r²SCAN run on WCaN3 (space group #12) finished: energy above hull (E_hull) = 72 meV atom⁻¹, E_coh = 5.71 eV/atom, mass density = 6.34 g/cc, SOC-corrected formation energy = -0.820 eV/atom
r²SCAN run on Ru5GaAl4 (space group P4/mmm) finished: principal EFG component Vzz at the Ga site = -0.44 ×10²¹ V/m², asymmetry parameter η of the Ga EFG tensor = 0.00, abs(CQ) for Ga = 1.81 MHz, highest Ga NQR frequency = 0.903 MHz
HSE run on Cu2TlRb3F9 (space group #164) finished: magnitude of the largest Cu magnetic moment within atomic spheres = 0.83 μ_B
r²SCAN run on Mg3MoN3 (space group Cmcm) finished: Pugh's ratio B/G = 1.34, longitudinal sound velocity = 6.01 km s⁻¹, transverse acoustic velocity = 3.67 km s⁻¹, average sound speed v_avg = 4.06 km s⁻¹, TD = 529 K, κL,min = 1.4 W/(m·K)
r2SCAN+rVV10 run on TcTl2Br6 (space group #225) finished: Tc–Br nearest-neighbor distance = 2.51 angstrom, Tl–Br nearest-neighbor distance = 3.62 angstrom
r2SCAN+rVV10 run on Tl5Br4Cl (space group Immm) finished: energy above hull (E_hull) = 36 meV atom⁻¹, E_coh = 2.87 eV/atom, mass density = 6.50 g/cc, SOC-corrected formation energy = -0.885 eV/atom
r2SCAN+rVV10 run on TcCs5O4Cl2 (space group #38) finished: mh* (∥ a) = 13 mₑ
r2SCAN+U run on TaMnBa2O6 (space group #62) finished: volume per atom = 13 A^3/atom
r²SCAN run on DyRbO2 (space group #166) finished: rubidium 4p occupation number per atom = 5.9, VBM-referenced center of mass of the occupied Rb 4p partial DOS = -9.99 eV, dysprosium 5d occupation number per atom = 1.3, VBM-referenced center of mass of the occupied Dy 5d partial DOS = -1.60 eV, oxygen 2p occupation number per atom = 5.1, VBM-referenced center of mass of the occupied O 2p partial DOS = -1.05 eV
r²SCAN run on NpYPb2O6 (space group #14), neptunium-237 Mössbauer spectra finished: Np IS vs. NpAl2 = -37 mm/s
r²SCAN run on RhCa2SrBa (space group #123) finished: on-site magnetic moment m_Sr = 0.07 μ_B, on-site magnetic moment m_Rh = 0.05 μ_B
r2SCAN+rVV10 run on Sn4InTe5 (space group #71) finished: B0 = 46 GPa
r²SCAN run on Al6GaRu5 (space group #71) finished: mean imaginary dielectric constant ε₂ due to interband transitions at wavelengths of 800 to 2500 nm = 27
r2SCAN+rVV10 run on HgK2BrCl3 (space group #166) finished: hole eff. mass (ab plane) = 3.1 mₑ, c-axis hole effective mass = 8.5 mₑ
r²SCAN run on Ba2SrCaPd (space group P4/mmm) finished: B0 = 18 GPa
r2SCAN+rVV10 run on C15H12BrNO (space group #4) finished: effective mass of electrons at an angle of 4° to the crystallographic a axis = 6.4 mₑ, me* along b = 26 mₑ, me* (4° from c*) = 46 mₑ